Calculated properties

r2SCAN+rVV10 run on a free-standing (100) film of 6 cation layers cut from θ (C2/m) Al2O3, indexed on a 11.8 × 2.9 × 5.6 Å cell, 2×1 cell, with 5 H2O taken up on each face per 33 Å² cell (remark: not checked against measurements; some molecules are loosely bound and turn easily; sensitive to the arrangement of H) finished: average bond length of 3-fold coordinated O at the surface with the higher vacuum level = 1.88 Å, mean net atomic charge from Bader analysis for oxygen bonded to 3 cations at the surface with the higher vacuum energy level = -1.65 e, mean Bader charge of H2O bound to no cations (at the face with the higher vacuum level) = -0.01 e, avg. bond length of H2O bound to 1 cation (higher-E_vac face) = 2.07 Å, mean net charge per H2O from Bader analysis (bound to 1 cation, higher-vacuum-level face) = -0.03 e
PBEsol ΔSCF on r2SCAN+rVV10 geometries run on bare NiAl(110), surface Al atom (bonded to 6 Ni and 4 Al, and to N of the adsorbate; level with the adsorbate-free surface's top heavy atom; one of 2 alike) beside adsorbed atomic N, coverage 1.08 per nm² (remark: its lab check passed, but had no case like this; a bond of the surface opens) finished: EB(Al 2p3/2) − EB(substrate Al 2p3/2) = 0.48 eV
r2SCAN+rVV10 run on clean copper (111) surface, reaction benzotriazole → C6H4N3* + H* (by C-H scission), simulation cell cross-section 0.88 nm² finished: QTAIM charge of the reacting C atom at the transition state = -0.17 e, QTAIM charge of the reacting H atom at the transition state = -0.08 e
ωB97M-V/SMD//B3LYP-D4 run on Si nitride Si-N scission by H3PO4 (Si(NH2)(OH)2-NHSiH3 cluster, aqueous phase), extra explicit waters: 3, etchant: 1 M, mechanism: associative (remark: this method missed its lab check) finished: Gibbs free energy change from the separated reactants to the product complex at 25 °C = -23.3 kJ mol⁻¹
r2SCAN+rVV10 run on single Zn atom on freestanding pristine monolayer HfSe2 in the 1T phase, as adsorbed finished: net Bader charge of Zn = 0.10 e, Hirshfeld moment on Zn = 0.00 μ_B, total magnetisation = 0 μ_B, minimum Zn–Se separation = 3.27 Å
r2SCAN meta-GGA run on a-InGaZnO4 obtained at a quenching rate of 270 K ps⁻¹, 14 non-hydroxyl O atoms (those within 4 Å of the defect) at interstitial H (charge -1; as a hydroxyl; nearest metals Ga at 2.4 Å, In at 2.5 Å, Zn at 2.6 Å, In at 2.7 Å and Zn at 2.7 Å) (remark: not checked against measurements; a learned potential made the glass; it may ionize in a larger cell; metals trap two of the electrons, and in HSE06 such forms are almost never as stable as charge +1; includes a lasting rearrangement of the glass; without the cell's charged background, about 0.2 eV higher per unit of positive charge) finished: average initial-state O 1s BE shift vs. the same atoms in the defect-free cell = 0.09 eV
rev-vdW-DF2 run on reaction Al(CH3)3F* + TiF3* → Al(CH3)2F* + Ti(CH3)F3* on the Al-terminated Al3Ti(110) surface finished: breaking Al-C bond distance at the TS = 2.14 Å, length of the forming C-Ti bond in the transition state = 3.66 Å, imaginary frequency of the transition state (magnitude, rigid slab) = 223 1/cm, net charge on the adsorbate at the saddle point (Bader partitioning) = -2.24 e, ΔZPE‡ (forward) = -0.01 eV
rev-vdW-DF2//r2SCAN+rVV10 run on OH-terminated amorphous HfO2 (6.7 OH nm⁻²), reaction [C4H9S]* + HfI4 → I* + [C4H9S]HfI3 at a full inhibitor layer of butanethiol (bound by BuSH + OH* → C4H9S* + H2O; 3.3 per nm²), less one molecule per cell,, simulation cell cross-section 1.19 nm² (remark: not checked against measurements; in the adsorbed product the ligand only bridges to the surface; one patch of a glass that a learned potential made) finished: energy change of reaction from isolated reactants to adsorbed products = -1.21 eV